DFT results

Within r2SCAN+SOC, a neutral H interstitial in Ca4HfNb3N8 (R-3m) (32-atom cell) is found to have an electronic density of states near the Fermi level (within about 0.4 eV) of 0.262 states/eV per atom.

Within HSE06 hybrid DFT, YTaN2O (Pnma, No. 62) is found to have a lattice parameter along the a axis of 5.683 Å, a lattice parameter b of 7.792 Å, a lattice parameter c of 5.494 Å, a density of 8.569 g/cm^3, an average distance from each atom to its closest neighbor of 2.101 Å and a minimum distance between any two atoms of 2.046 Å.

Within SG4, Zn substituting for Mg in BaCaMg (C2/m) (1 in 12) (remark: doubtful: the average over energy may be far from the value at the Fermi level itself, and can even change the other way) is found to have an electronic density of states near the Fermi level (within about 0.4 eV) of 1.235 states/eV per atom.

Within HSE06 hybrid DFT, ordered In0.6Ga0.4N (R3m, No. 160) is found to have a computed maximum bandgap in the neighbourhood of the Fermi energy of 1.051 eV and a computed highest occupied to lowest unoccupied eigenvalue gap of 1.051 eV.

Within rVV10, ZrS2Br2 (C2/m, No. 12) is found to have a G_VRH of 11.82 GPa, a polycrystalline Young's modulus (Hill) of 30.38 GPa and a ν_VRH of 0.285.

Within PBEsol+U, Zn4In4PO9 (R3m) (middle pair) is found to have a total magnetization of the cell of 1.997 μ_B and a largest atomic spin magnetic moment of 0.319 μ_B.

The Mg_Li defect in LiTiIrSi (F-43m, No. 216) (1 of 16 replaced) was studied in HISS (remark: doubtful), where its total magnetization of the cell equals 0.250 μ_B and its largest atomic spin magnetic moment equals 0.031 μ_B.

Within r2SCAN meta-GGA, the (10-10) surface plane of MgGdAg (P-62m, No. 189) (film 6.6 angstroms in thickness) (remark: not the ground state; doubtful: the result may have an error that comes from the set-up or the analysis) is found to have a largest atomic spin magnetic moment of 7.552 μ_B.

Within r2SCAN meta-GGA, the (110) surface plane of Ta4Mn (I4/m, No. 87) (film 15.3 angstroms in thickness) is found to have an electronic density of states near the Fermi level (within about 0.2 eV) of 0.792 states/eV per atom.

The Hf_Ti defect (site 1 of 2) in NbWTi2O8 (Pmmm, No. 47) (1 of 6 replaced) was studied in DFT-LDA, where its electronic density of states near the Fermi level (within about 0.4 eV) equals 0.526 states/eV per atom.

Within HSE06 hybrid DFT, Rb2K4SbBi (Amm2) is found to have a lattice parameter along the a axis of 10.84 Å, a lattice parameter b of 6.333 Å, a lattice parameter c of 10.96 Å, a density of 2.903 g/cm^3, an average distance from each atom to its closest neighbor of 3.596 Å and a mean nearest-neighbour (NN) distance of antimony for a coordination number of 11 of 3.870 Å.

Within r2SCAN meta-GGA, the Se_S defect (3-fold site) in SrMo6S8 (R-3, No. 148) (1 of 16 replaced) is found to have a lattice parameter along the a axis of 9.290 Å, a lattice parameter c of 11.70 Å, an average nearest-neighbor distance at the 3-coordinate dopant site of 2.503 Å and a change in average atomic volume of 0.745 %.

A neutral C interstitial in Hf2InN (P63/mmc) (32-atom cell, from the pure elements) was studied in PET-OMAD-S (machine-learned potential), where its energy of formation equals 1.49 eV.

Within HSE06 hybrid DFT, Sc2Mn3Zn3Cd (Cm, No. 8) (remark: doubtful: the cell isn't fully relaxed) is found to have an electronic density of states near the Fermi level (within about 0.4 eV) of 0.420 states/eV per atom and an E_mix (ref. Sc2Mn3Zn4 and Sc2Mn3Cd4, both Fmmm) of 176.9 meV per atom.

La3As2S (Immm, No. 71) was studied in HSE06 hybrid DFT, where its electronic density of states near the Fermi level (within about 0.2 eV) equals 0.251 states/eV per atom.

Within DFT-LDA, the (110) surface plane of SrLaCoH6 (F-43m, No. 216) (film 5.1 angstroms in thickness) is found to have a net magnetic moment μ of 0.04 μB per atom.